Computed values

When NbVLiNaS6 in No. 146 is calculated with DFT (PBEsol) (remark: doubtful), the electron effective mass is 1.67 electron masses.

When PbEuS2 in No. 166 ((0001) plane strained biaxially by -3%) is calculated with SevenNet-l3i5 (machine-learned potential), the energy relative to the unstrained cell is 11.59 meV/atom and the mean in-plane stress, positive in tension is -2.383 GPa.

We ran DFT (PBE) on Sn3Cd3SSe5 in No. 156 and found that its electron effective mass is 0.74 electron masses.

When ordered HgSe0.25Te0.75 in No. 160 ((0001)-plane biaxial strain: -4.5%, cell clamped out of plane) is calculated with DFT (PBEsol), the mean distance to the nearest neighbour is 2.677 Å, the shortest distance from Se to its first shell of neighbours is 2.584 Å and the longest distance from Se to its first shell of neighbours is 2.630 Å.